DFT results

DFT-r2SCAN predicts that a substitutional silicon impurity at the lanthanum site in A-La₂O₃ (charge -1, Cs symmetry, local vibrational mode: the highest of 2, mainly a stretch of O-Si) (remark: its lab check passed, but had no case like this; the structure may be metastable in r2SCAN) has a change in harmonic wavenumber when the defect's silicon-28 atom is replaced by silicon-30 of -6.4 cm⁻¹ and a harmonic wavenumber shift Δν for ¹⁸O-for-¹⁶O substitution at one oxygen atom 1.73 Å from the defect's silicon of -22.6 cm⁻¹. DFT-r2SCAN predicts that the silicon-aluminum pair (Si_Ga–Al_Ga) in α-GaN (charge +1, Cs symmetry, local vibrational mode: the 8th highest of 9 found about its light atoms, in a phonon gap) (remark: its lab check passed, but had no case like this; further local modes may be missing) has a change in harmonic wavenumber when the defect's silicon-28 atom is replaced by silicon-30 of -2.1 cm⁻¹. DFT-r2SCAN predicts that a substitutional vanadium impurity at the silicon site paired with a substitutional magnesium impurity at the silicon site in 4H-SiC (4H polytype, charge 0, Cs symmetry, local vibrational mode: the highest of 3, mostly of atoms other than the defect's Mg, in a phonon gap) (remark: its lab check passed, but had no case like this; a nearby empty level may soften the modes too much) has a harmonic isotopic frequency shift on replacing ²⁴Mg with ²⁶Mg at the defect's Mg site of -1.5 cm⁻¹ and an isotopic shift Δω in the harmonic approximation (¹³C relative to ¹²C at a site 2.06 Å from the Mg of the defect) of -13.9 cm⁻¹. DFT-r2SCAN predicts that the silicon-oxygen pair (Si_Al–O_As) in cubic AlAs (charge 0, C3v symmetry, local vibrational mode: the 5th highest of 8, shared by the defect's O and Si, in a phonon gap) (remark: its lab check passed, but had no case like this) has a Δω_harm (¹⁶O → ¹⁸O at the defect O) of -5.5 cm⁻¹ and a change in harmonic wavenumber when the defect's silicon-28 atom is replaced by silicon-30 of -3.0 cm⁻¹. DFT-r2SCAN gives the tantalum-nitrogen pair (Ta_W–N_Se) in 2H-WSe₂ (2H polytype, at the measured lattice, charge 0, Cs symmetry, local vibrational mode: the 2nd highest of 4) a change in harmonic vibrational frequency on ¹⁵N labelling of the ¹⁴N atom of the defect of -19.0 cm⁻¹. DFT-r2SCAN predicts that the oxygen-silicon pair (Oᵢ–Si_Y) in cubic Y₂O₃ (charge +1, C1 symmetry, local vibrational mode: the 3rd highest of 5) (remark: its lab check passed, but had no case like this) has a change in harmonic wavenumber when the defect's silicon-28 atom is replaced by silicon-30 of -10.5 cm⁻¹, a Δω_harm (¹⁶O → ¹⁸O at the defect O) of -3.8 cm⁻¹ and a harmonic wavenumber shift Δν for ¹⁸O-for-¹⁶O substitution at one oxygen atom 1.65 Å from the defect's silicon of -15.4 cm⁻¹. DFT-r2SCAN gives the titanium-carbon pair (Ti_In–C_O) in bixbyite In₂O₃ (space group Ia3̄) (charge +2, C1 symmetry, local vibrational mode: the 2nd highest of 2, mainly a stretch of Ti-C) (remark: its lab check passed, but had no case like this) a change in harmonic wavenumber when the defect's carbon-12 atom is replaced by carbon-13 of -19.0 cm⁻¹ and a harmonic wave-number shift on replacing ⁴⁸Ti by ⁴⁶Ti at a Ti 2.00 Å from the defect's C of 2.4 cm⁻¹. DFT-r2SCAN gives the vacancy-phosphorus pair (V_Si–P_Si) in zircon-type ZrSiO₄ (charge 0, Cs symmetry, local vibrational mode: the highest of 2, mainly a stretch of O-O) (remark: its lab check passed, but had no case like this) a Δω_harm (¹⁶O → ¹⁸O at the defect O) of -34.5 cm⁻¹ and a harmonic ¹⁶O → ¹⁸O isotope shift for an O atom 1.31 Å from the defect O atom of -34.5 cm⁻¹.